| crystal | space group | system | functional | result | measured |
|---|---|---|---|---|---|
| Sc6In2O (scandium indium oxide) | P-3m1 | - | r2SCAN | ρ_calc 4.72 g cm⁻³; energy relative to competing phases -5 meV atom⁻¹; E_coh per atom 4.60 eV per atom; DOS(EF) 0.53 per eV per atom | - |
| MgHf2N2 | P-3m1 | - | vdW-DF-cx | ρ_calc 10.08 g cm⁻³; energy relative to competing phases 437 meV atom⁻¹; DOS(EF) 0.58 per eV per atom | - |
| YRu2Si2 (yttrium ruthenium silicide) | I4/mmm | - | r2SCAN | ρ_calc 6.97 g cm⁻³; energy relative to competing phases -171 meV atom⁻¹; E_coh per atom 6.18 eV per atom; DOS(EF) 0.42 per eV per atom | - |
| fcc nickel | - | without spin polarization | r2SCAN | ρ_calc 9.40 g cm⁻³; E_coh per atom 4.51 eV per atom; DOS(EF) 3.438 per eV per atom | Ni (Fm-3m): cohesive energy = 4.45 eV per atom; Ni (fcc, Fm-3m): density = 8.8 g/cm³ (293 K) |
| BeGeN2 | I-42d | - | r²SCAN+rVV10 | ρ_calc 4.97 g cm⁻³; energy relative to competing phases -173 meV atom⁻¹; E_coh per atom 5.19 eV per atom | - |
| IrPtBe2 intermetallic | Fm-3m | - | r2SCAN | ρ_calc 15.33 g cm⁻³; energy relative to competing phases -14 meV atom⁻¹; E_coh per atom 5.84 eV per atom; DOS(EF) 0.18 per eV per atom | - |
| InSnTe2 (indium tin telluride) | P4/mmm | - | r2SCAN | ρ_calc 6.48 g cm⁻³; energy relative to competing phases 60 meV atom⁻¹; E_coh per atom 2.86 eV per atom; DOS(EF) 0.44 per eV per atom | - |
| Zr3BeB5 (zirconium beryllium boride) | Cmcm | - | r2SCAN | ρ_calc 5.80 g cm⁻³; energy relative to competing phases -2 meV atom⁻¹; E_coh per atom 6.70 eV per atom; DOS(EF) 0.20 per eV per atom | - |
| Ta3GeC2 | P63/mmc | - | r2SCAN | ρ_calc 13.54 g cm⁻³; energy relative to competing phases 43 meV atom⁻¹; E_coh per atom 7.72 eV per atom; DOS(EF) 0.36 per eV per atom | - |
| Tl2Ge2O7 | Imma | - | r2SCAN | ρ_calc 9.00 g cm⁻³; energy relative to competing phases 36 meV atom⁻¹; E_coh per atom 4.21 eV per atom | - |
| HfZrO4 (HZO) | P-1 | - | r2SCAN | ρ_calc 7.92 g cm⁻³; energy relative to competing phases 0 meV atom⁻¹; E_coh per atom 7.67 eV per atom | - |
| La2O2Br | I4/mmm | - | r²SCAN+rVV10 | ρ_calc 5.99 g cm⁻³; energy relative to competing phases 68 meV atom⁻¹; E_coh per atom 6.31 eV per atom | - |